Calculated properties

compound & method & remark & forward barrier E$_{a}$,fwd, referenced to the adsorbed reactant [eV] \\
\hline
elementary step cyclo[CH$_{2}$CH$_{2}$CH$_{2}$CH$_{2}$CH$_{2}$CH$_{2}$]* → cyclo[CH$_{2}$CH$_{2}$CH$_{2}$CH$_{2}$CH$_{2}$CH]* + H* on the Ru(10$\bar{1}$5) surface & RPBE//rev-vdW-DF2 & the reactant is unbound in this method, so this means little & 0.75 \\